compound  space group  functional  electron effective mass [m_0]
Y₂W₂O₉  No. 2  r²SCAN  5.00
K₄MnO₄  No. 2  r²SCAN+U  4.30
MoTe₂  No. 187  r²SCAN+rVV10  0.70
Ni2Mn3Cr(PO4)6  P1  r²SCAN+U  1.40
Rb₂PrDyTe₄  No. 10  r²SCAN+rVV10  0.52
C₁₆H₁₂MnN₈  No. 15  r²SCAN+rVV10  7.70
C₉H₁₃NO₅  No. 2  r²SCAN+rVV10  13.00
PdSbO₄  No. 13  r²SCAN  2.20